GGA-PBEsol predicts that double perovskite Ca<sub>2</sub>CoTeO<sub>6</sub> (magnetic moments reversed on every other (001) plane) has a net magnetic moment of 0.00 μB per atom.
SevenNet-l3i5 (machine-learned potential) predicts that RbCo3O6 in C2/m (remark: without LO-TO splitting) has a highest zone-center phonon frequency of 590 cm⁻¹.
GGA-PBEsol gives SrCuIn3 in I4mm a bulk modulus of 54 GPa.
HSE12 gives Ga<sub>5</sub>AsSb<sub>4</sub> in I-4 a computed smallest direct gap of 1.137 eV. Measurements on GaAs0.2Sb0.8 (alloy, F-43m) find a band gap of 0.68 eV (polycrystal, 300 K, optical).